{"formula": "w-AlN", "case": "gold dopant on an aluminum site, charge +2, spin 1, about C3v symmetry, nucleus: Au with 4 N at 2.07 to 2.10 Å, part of the defect, 2.09 Å from the atom with the most spin", "xc": "r²SCAN on HSE06 geometries", "remark": "transition-metal guests' couplings missed their lab check; the orbital term is left out, and may be large", "¹⁹⁷Au isotropic hyperfine coupling constant [MHz]": -84.1, "¹⁹⁷Au anisotropic hyperfine coupling b (A∥ = a + 2b) [MHz]": -13.0}
{"formula": "trigonal V₂N", "sg": "P3̄1m", "case": "vacancy-mediated sodium diffusion, substituting for V, as a complex with a vacant V site", "xc": "optB86b-vdW on r²SCAN geometries", "remark": "the same calculation in r2SCAN missed its lab check", "activation energy for diffusion with a frozen-in vacancy concentration [eV]": 2.30}
{"formula": "an N vacancy with added F near the interface of Si3N4 on the polar faces of GaN", "case": "3.9 Å into the GaN from interface 1, the Ga face, (0001), of GaN against Si3N4", "xc": "r2SCAN", "remark": "one site in one model; a metastable level in HSE06; the same calculation in HSE06 missed its lab check", "(+2/+1) charge transition level above the VBM of GaN [eV]": 2.06, "(+1/0) charge transition level above the VBM of GaN [eV]": 1.84}
{"formula": "Mg at the Ir(111)/β-Si₃N₄(0001) coincidence interface", "case": "one solute atom per 1.60 nm², with Si₃N₄ strained 3.2% and 3.2% to fit a 25:3 surface-cell match at 30° rotation", "xc": "r2SCAN", "remark": "this method missed its lab check; an idealized interface, with no sites tried inside the Si3N4; the fracture surfaces are metastable", "ΔW_sep per solute atom (Rice-Wang), solute on the Ir fracture surface, negative for embrittlement [eV]": 0.81, "change in ideal work of separation per area, solute remaining on the Ir surface [J/m^2]": 0.08}
{"formula": "an N dangling bond (backed by two Si) near the interface of Si3N4 on Si(001)", "case": "3.3 Å into the amorphous Si3N4 from interface 2", "xc": "TASK", "remark": "one site in one model; one charge is only metastable; the same calculation in HSE06 missed its lab check", "thermodynamic transition level ε(+1/0) relative to the Si valence band maximum [eV]": -1.48}
{"formula": "monoclinic Ga₂O₃", "case": "mercury dopant on a gallium site, charge +1, spin 1, on the Ga site with 6 O at a mean 2.00 Å, about Cs symmetry, nucleus: Ga with 4 O at 1.82 to 1.86 Å, 3.39 Å from the atom with the most spin, mean of 2 alike", "xc": "DD-PBE0 on HSE06 geometries", "remark": "the isotropic part lacks core polarization", "Fermi contact term for ⁶⁹Ga [MHz]": -19.4, "axial hyperfine coupling constant b of ⁶⁹Ga (with A∥ = a + 2b) [MHz]": 0.95}
{"formula": "Al₂O₃-covered GaN(0001)", "case": "O atom (bonded to 3 Al at 1.75 to 1.82 Å; 2.6 Å from the defect's centre; 3.3 Å into the amorphous Al2O3 from the interface at the N face (000-1) of GaN) at interstitial H (charge -1; 3.2 Å into the amorphous Al2O3 from the interface at the N face (000-1) of GaN) in a stack", "xc": "HSE06 ΔSCF", "remark": "atoms' shifts narrowly missed their lab check; one small model of the interface; the glass has partly ordered; includes a wider rearrangement of the stack", "O 1s chemical shift relative to the same atom in the absence of the defect [eV]": -0.64}
{"formula": "h-BN", "case": "carbon dopant on a nitrogen site next to a nitrogen vacancy, at the measured lattice, charge +1, spin 1/2, about Cs symmetry, nucleus: B with 1 N at 1.41 Å and 1 C at 1.51 Å, 1.51 Å from the atom with the most spin", "xc": "PBEsol on HSE06 geometries", "a_iso(¹¹B) [MHz]": -16.0, "A_dip(¹¹B) (A∥ = A_iso + 2A_dip) [MHz]": -2.68, "¹¹B quadrupolar coupling constant CQ [MHz]": -3.75, "∫(ρ↑ − ρ↓) dV over the atom's Voronoi cell [electrons]": 0.060}
{"formula": "atomic O adsorbate on the Ir(111) slab", "case": "least strongly bound atom of the O adlayer (15.5 nm⁻², 9 per cell), lowest-energy site, other adatoms remaining on the surface", "xc": "rev-vdW-DF2", "remark": "metastable, as a structure with a displaced host atom lies lower", "ν_min(O) (lowest of 3 modes, fixed host) [cm-1]": 450, "wavenumber ν̃ of the second highest of three localised oxygen vibrations in a static lattice [cm-1]": 451, "O vibrational frequency (highest of three modes, frozen lattice) [cm-1]": 496}
{"formula": "CaF₂(111) slab", "case": "reaction Ca* + TMEDA(g) → Ca(TMEDA)* (TMEDA = tetramethylethylenediamine) at a top Ca atom (originally bonded to 7 F), in-plane supercell area: 1.52 nm2", "xc": "r²SCAN+rVV10", "remark": "not checked against measurements", "ligand-uptake reaction energy [eV]": -1.00}
{"formula": "ordinary Ge–Ge bond in the vicinity of the interface of nitrided GeO₂ with (001) germanium", "case": "1.1 Å into the Ge from interface 2, at a site bonded to 3 Ge + 1 N", "xc": "HSE06", "remark": "one site in one model", "total spin magnetisation in charge state +2 [μB]": 0.00, "shortest distance across the site, Ge-Ge (charge state +2) [Å]": 4.50}
{"formula": "reaction SiH₂Cl₂* → SiH₂Cl* + Cl* on Si-terminated TaSi₂(101̄2) precovered with 3.9 N(CH₃)₂ per nm²", "case": "periodic surface cell of 1.53 square nanometres", "xc": "r²SCAN+rVV10//rev-vdW-DF2", "remark": "the same calculation in rev-vdW-DF2 missed its lab check on clean surfaces' barriers; the layer rearranges into a higher form than its reference, and a lower one may exist; it binds differently on the clean surface; further bonds break past the saddle", "ΔEa,app (covered − clean), with gas-phase reference states [eV]": 1.25}
{"formula": "ordered Hf₀.₅Zr₀.₅O₂", "sg": "Pc", "case": "nitrogen dopant on an oxygen site next to an yttrium dopant on a zirconium site, polar orthorhombic phase, alternating Hf and Zr (001) planes, +2 charge state, 3-fold coordinated O site, C1 symmetry", "xc": "HSE06 at r²SCAN's lattice", "remark": "the structure may be metastable in r2SCAN", "mean N–O distance (defect N to 2 O neighbours) [Å]": 1.444}
{"formula": "clean TiN(100)", "case": "surface Ti atom (bonded to 5 N, and to S of the adsorbate; level with the adsorbate-free surface's top heavy atom) beside reacted SOCl2 (split into OS (on Ti) and 2 × Cl (on Ti)), adsorbed at a surface density of 0.86 × 10¹⁴ per cm²", "xc": "RPBE ΔSCF on r²SCAN+rVV10 geometries", "remark": "its lab check passed, but had no case like this; its calibration, in a metal, may not carry over; other products may be lower", "Ti 2p3/2 binding energy (referenced to the Fermi level, calibrated to one measured line) [eV]": 454.97}
{"formula": "β-ZrF₄(100) carrying one extra ZrF₄ formula unit", "case": "ligand transfer F* + HBr → Br* + HF, which hands Br to the added Zr atom (originally bonded to 6 F), in-plane supercell area: 1.54 nm2", "xc": "r²SCAN+rVV10", "remark": "this method missed its lab check on barriers", "activation energy Ea, referenced to the adsorbed state [eV]": 0.36, "ETS − E_separated reactants [eV]": -0.16, "Ea,rev (from the adsorbed products) [eV]": 0.19}
{"formula": "single Pt adatom at a close-packed step of Ag(100)", "xc": "r²SCAN+rVV10", "remark": "the adatom is metastable, as it's lower once it enters or rearranges the surface", "adsorption energy difference between the foot of the step and the terrace (step minus terrace, negative if the step is favored) [eV]": -0.447}
{"formula": "oxygen-vacancy–hydrogen complex near the interface of an amorphous SiO₂ film on amorphous InGaZnO₄", "case": "0.1 angstroms inside the SiO₂ (amorphous) from interface 2", "xc": "HSE06", "remark": "one site in one model", "total spin magnetisation in charge state -1 [μB]": 0.00, "length of the shortest bond formed by the H atom, with Si, charge state -1 [Å]": 1.490, "q_IAO(H), charge state -1 [e]": -0.23}
{"formula": "the reaction Mo(CH3C(CH2)(CH3)N)((CH3)3CN)(N(CH3)2)2* → Mo((CH3)3CN)(N(CH3)2)2* + CH3C(CH2)(CH3)N* on Si-terminated Mo5Si3(110)", "xc": "r²SCAN+rVV10//rev-vdW-DF2", "remark": "the same calculation in rev-vdW-DF2 missed its lab check", "activation barrier relative to the adsorbed reactant [eV]": 1.14}
{"formula": "bare Ru(0001) surface", "case": "band of the Pt-C stretch of CH3 bonded to Pt (mixed with the skeletal bend at C bonded to three C and Pt; skeletal bend at CH bonded to two C, Pt and Ru; one mode per cell) at the reacting site after the step Pt(MeCp)Me3 → C9H15Pt* + H* (Pt(MeCp)Me3 dissociates at a C-H bond of the ring's methyl), slab model with a cell area of 1.0 nm²", "xc": "rev-vdW-DF2", "remark": "not checked against measurements; the product may have lower forms", "IR intensity per cell with the field normal to the surface [km/mol]": 10}
{"formula": "reaction Ta(NH2)Cp(CO)3* → Ta(NH2)Cp(CO)2* + CO* on N-terminated ε-TaN(10-11)", "xc": "harmonic transition-state theory on r²SCAN+rVV10//rev-vdW-DF2", "remark": "the same calculation in rev-vdW-DF2 missed its lab check on barriers; no saddle was found on the path", "log10 of the rate constant of the forward reaction in s⁻¹ at 200 °C": 12.9, "log10 of the rate constant of the forward reaction in s⁻¹ at 300 °C": 13.1, "log10 of the rate constant of the forward reaction in s⁻¹ at 400 °C": 13.1, "log₁₀(k_−1/s⁻¹), reverse step, per site with θ = 1 for each reacting adsorbate, T = 300 °C": -0.2}
{"formula": "NH₂O⁻-mediated Ge–Si bond scission in the SiGe model cluster Ge(SiH₃)₂(OH)-SiH₃ in water", "case": "1 M etchant, 3 more waters treated explicitly, associative channel", "xc": "ωB97M-V/SMD//B3LYP-D4", "remark": "this method missed its lab check", "reactant-complex free energy at 25 °C, referenced to the free reactants [kJ mol⁻¹]": 2.0, "Gibbs free energy difference ΔG at 25 °C of transition state 1 (Ge-O formation accompanied by H transfer) with respect to the sum of the isolated reactants [kJ mol⁻¹]": 15.4, "Gibbs free energy of the first intermediate (adduct) relative to the separated reactants at 25 °C [kJ mol⁻¹]": 8.3, "G(INT2) − G(separated reactants) at 25 °C (bond broken, new group on the center) [kJ mol⁻¹]": 71.2, "Gibbs free energy change at 25 °C from the isolated reactants to the third transition state (transfer of hydrogen) [kJ mol⁻¹]": 85.0, "ΔGPC relative to isolated reactants (T = 25 °C) [kJ mol⁻¹]": -4.2}
{"formula": "tetragonal HfO₂", "case": "gadolinium dopant on a hafnium site, Δμi = 0 for all elements, relative to the elemental phases", "xc": "HSE06", "remark": "a hybrid suits this metal reservoir poorly; the guest's 4f shell is frozen; not checked against measurements", "charge-state +1 formation energy (EF at the VB maximum) [eV]": 1.02}
{"formula": "pristine Cu(111)", "case": "C atom (bonded to H and 2 C; one of 4 alike) of intact adsorbed benzotriazole, adsorbed at a surface density of 1.14 × 10¹⁴ per cm²", "xc": "r²SCAN ΔSCF on r²SCAN+rVV10 geometries", "remark": "not checked against measurements", "core-level C 1s binding-energy shift (relative to C bonded to H and 2 C in gaseous benzotriazole, a mean over 4 such atoms, after adding the adsorbate-free surface's work function) [eV]": -1.25, "initial-state part of the C 1s shift (relative to C bonded to H and 2 C in gaseous benzotriazole, a mean over 4 such atoms, after adding the adsorbate-free surface's work function) [eV]": 1.51, "final-state (screening) part of the C 1s shift (relative to C bonded to H and 2 C in gaseous benzotriazole, a mean over 4 such atoms, after adding the adsorbate-free surface's work function) [eV]": -2.76}
{"formula": "reaction HfCp2(NH)* → HfCp2N* + H* on Hf/N-terminated HfN(100)", "xc": "harmonic transition-state theory on RPBE//rev-vdW-DF2", "remark": "an adsorbate's ring lies on the surface, and has nearly left its metal", "log10 of the rate constant of the forward reaction in s⁻¹ at 200 °C": -6.2, "log10 of the rate constant of the forward reaction in s⁻¹ at 300 °C": -2.9, "log10 of the rate constant of the forward reaction in s⁻¹ at 400 °C": -0.6, "log₁₀(k_−1/s⁻¹), reverse step, per site with θ = 1 for each reacting adsorbate, T = 300 °C": -2.4}
{"formula": "non-crystalline In–Ga–Zn oxide with [In]:[Ga]:[Zn] = 3:2:1", "case": "Zn atom (bonded to 4 O; to 5 O without the defect; 3.69 Å from the defect) at an O vacancy (charge 0; the missing O was bonded to 1 In, 2 Ga and 1 Zn; nearest metals In at 1.6 Å, Ga at 1.6 Å, Ga at 2.7 Å, Zn at 3.1 Å and Ga at 3.2 Å)", "xc": "r2SCAN", "remark": "such values missed their lab check; a learned potential made the glass; the structure isn't a minimum in HSE06", "C_Q(⁶⁷Zn) [MHz]": 23.4, "η (EFG)": 0.50}
{"formula": "gallium zinc oxide (amorphous, 1 Ga per 2 Zn)", "case": "O atom (bonded to 1 Ga and 3 Zn; 3.77 Å from the defect) at an O vacancy holding one H (charge -1; as H on metal; the missing O was bonded to 1 Ga and 3 Zn; nearest metals Ga at 1.7 Å, Zn at 1.9 Å, Zn at 2.1 Å, Zn at 2.3 Å and Ga at 3.5 Å)", "xc": "LAK on r²SCAN geometries", "remark": "such values missed their lab check; a learned potential made the glass; metals trap two of the electrons, and in HSE06 such forms are almost never as stable as charge +1", "¹⁷O C_Q [MHz]": 2.37}
{"formula": "zinc-blende GaAs", "sg": "F-43m", "case": "O on As's site next to Si on Ga's site, charge 0, Cs symmetry, local vibrational mode: the highest of 4, shared by the defect's O and Si", "xc": "r2SCAN", "wave number within the harmonic approximation [cm-1]": 884, "ω_harm (64-site cell, 1 k-point) [cm-1]": 884, "harmonic vibrational frequency with silicon-30 substituted for the defect's silicon-28 atom [cm-1]": 874, "harmonic wavenumber after ¹⁶O → ¹⁸O isotopic substitution of the defect's oxygen [cm-1]": 851}
{"formula": "the reaction 3 Al(CH3CH(CH2)CH3)3(g) + Sc(N(CH3)2)3(g) → Al3Sc(s) + 9/2 CH3CH(CH3)CH3(g) + 9/2 CH3C(CH2)CH3(g) + 3 CH3NCH2(g) + 3/2 H2(g)", "xc": "CCSD(T) with measured sublimation enthalpies and rev-vdW-DF2's formation energy of the solid", "ΔHr at 298 K [eV]": 2.38}
{"formula": "BiSbTe3", "sg": "P2/m", "case": "Nb on Sb's site, an ordered alloy", "xc": "r²SCAN+rVV10", "nearest-neighbour Nb–Te distance, charge state -1 [Å]": 2.86, "Nb displacement from the ideal lattice site, charge state -1 [Å]": 0.11}
{"formula": "gaseous Rh(iPr-amd)(C2H4)", "case": "name: (N,N'-diisopropylacetamidinato)(ethylene)rhodium", "xc": "binary-encounter-Bethe (BEB) theory on G0W0 levels//ωB97X-D3(BJ)", "remark": "not checked against measurements", "maximum total electron ionization cross section σ_max [Å²]": 42.5, "E(σ_max) for electron-impact ionization [eV]": 72}
{"formula": "α-cristobalite SiO₂(101) surface with 4.9 single silanol groups per nm²", "case": "band of the C-C stretch of CH bonded to two C and Ru (the lower in wavenumber of 2 such; one mode per cell) at the reacting site after the step O-H* + RuCp2 → O-Ru(C5H5)* + CpH, slab model with a cell area of 1.6 nm²", "xc": "r²SCAN+rVV10", "remark": "not checked against measurements; the product may have lower forms", "IR intensity per cell with the field normal to the surface [km/mol]": 5.2}
{"formula": "O dangling bond (backed by one Si) with added H near the interface of amorphous SiO2 on monolayer MoS2", "case": "0.5 angstroms inside the SiO₂ (amorphous) from interface 1", "xc": "HSE06+D3(BJ)", "remark": "one site in one model; includes a wider rearrangement of the stack; a lower structure may be missing; this method missed its lab check", "hydrogen binding energy (positive when bound, relative to the free atom) for a charge-conserving reaction at q = 0 [eV]": 4.97, "binding energy (positive if bound) relative to a free H atom, Fermi level at the VBM of monolayer MoS₂ [eV]": 3.72, "binding energy relative to a free H atom, positive if bound, Fermi level at the gap center of 1L MoS₂ [eV]": 4.78}